{"formula": "amorphous InGaZnO4", "case": "In atom (bonded to 6 O; to 5 O without the defect; 2.60 Å from the defect) at interstitial H (charge +1; as a hydroxyl; nearest metals In at 2.6 Å, In at 2.6 Å, In at 2.8 Å, Ga at 3.3 Å and In at 3.3 Å)", "xc": "r²SCAN", "remark": "such values missed their lab check, which had only other elements; a learned potential made the glass", "¹¹⁵In NQCC (C_Q) [MHz]": 78, "electric-field-gradient (EFG) asymmetry η": 0.68}